Within BEEF-vdW on rev-vdW-DF2 geometries, an ordered monolayer of the silanetriol C4H12O3Si (O-H* + R-Si(OH)3 → O-Si(OH)2R* + H2O, R = butyl) on hydroxylated monoclinic HfO2(001), with 7.6 bridging OH per nm² (3.79 molecules per nm², 1 per cell) (remark: not checked against measurements; the silanes aren't cross-linked) is found to have a reaction energy per molecule relative to the uncoated surface and gas-phase molecules (negative = favorable) of -0.82 eV.
An ordered monolayer of the phosphonic acid C7H9O3P (R-PO(OH)2 → RPO3H* + H*, R = benzyl, H* on a surface anion) on bare GaN(10-10) (4.06 molecules per nm², 2 per cell) was studied in rev-vdW-DF2 (remark: not checked against measurements; protons moved, so the layer isn't quite the equation's product), where its reaction energy per molecule relative to the uncoated surface and gas-phase molecules (negative = favorable) equals -4.58 eV and its reaction energy per unit area relative to the uncoated surface and gas-phase molecules (negative = favorable) equals -18.6 eV/nm².
Within BEEF-vdW on rev-vdW-DF2 geometries, an ordered monolayer of the phosphonic acid C8H19O3P (R-PO(OH)2 → RPO3H* + ½ H2, R = octyl) on bare Ti(0001) (3.37 molecules per nm², 1 per cell) (remark: not checked against measurements; r2SCAN+rVV10's magnetism here may be an artefact; a packing that reacted further is lower, so the layer may not last; without spin, though the layer may be magnetic) is found to have a reaction energy per molecule relative to the uncoated surface and gas-phase molecules (negative = favorable) of -3.96 eV.
An ordered monolayer of the sulfonic acid C8H18O3S (R-SO3H → RSO3* + H*, R = octyl, H* on a surface anion) on clean rutile SnO2 (110) surface (2.33 molecules per nm², 1 per cell) was studied in rev-vdW-DF2 (remark: not checked against measurements; sensitive to the slab's thickness), where its reaction energy per molecule relative to the uncoated surface and gas-phase molecules (negative = favorable) equals -3.46 eV and its reaction energy per unit area relative to the uncoated surface and gas-phase molecules (negative = favorable) equals -8.1 eV/nm².
Within rev-vdW-DF2, an ordered monolayer of the alcohol C8H18O (R-OH → RO* + H*, R = octyl, H* on a surface anion) on clean rutile TiO2 (110) surface (2.61 molecules per nm², 1 per cell) (remark: not checked against measurements; sensitive to the slab's thickness) is found to have a reaction energy per molecule relative to the uncoated surface and gas-phase molecules (negative = favorable) of -1.68 eV and a reaction energy per unit area relative to the uncoated surface and gas-phase molecules (negative = favorable) of -4.4 eV/nm².
Within r²SCAN+rVV10 on rev-vdW-DF2 geometries, an ordered monolayer of the alcohol C12H26O (R-OH → RO* + H*, R = dodecyl, H* on a surface anion) on clean α-Al2O3(1-102) surface (2.74 molecules per nm², 2 per cell) (remark: not checked against measurements) is found to have a reaction energy per molecule relative to the uncoated surface and gas-phase molecules (negative = favorable) of -2.72 eV.
An ordered monolayer of the amine C10H6F17N (R-NH2 → RNH2*, R = 1H,1H,2H,2H-perfluorodecyl) on bare tetragonal SrTiO3(001), TiO2-ended (3.3 molecules per nm², 1 per cell) was studied in r²SCAN+rVV10 on rev-vdW-DF2 geometries (remark: not checked against measurements), where its reaction energy per molecule relative to the uncoated surface and gas-phase molecules (negative = favorable) equals -2.13 eV.
Within r²SCAN+rVV10 on rev-vdW-DF2 geometries, an ordered monolayer of the phosphonic acid C7H9O3P (R-PO(OH)2 → RPO3H* + ½ H2, R = benzyl) on pristine (100) face of TiN (3.74 molecules per nm², 1 per cell) (remark: not checked against measurements) is found to have a reaction energy per molecule relative to the uncoated surface and gas-phase molecules (negative = favorable) of -3.82 eV and a bare-substrate work function of 2.79 eV.